Computed values

Task: estimate the rev-vdW-DF2 result for the band of the Al-N stretch of NH2 bonded to Al (mixed with the motion of the slab's own bonds; one mode per cell) at the reacting site after the step N-H* + Hf(NMe2)4 → N-Hf(NMe2)3* + HNMe2 on saturated AlN(10-10) with one Al–NH2 bond per topmost Al and one N–H bond per topmost N (A_cell = 0.9 nm²) (remark: the product may have lower forms).
Answer: average length of the stretching bonds 1.843 Å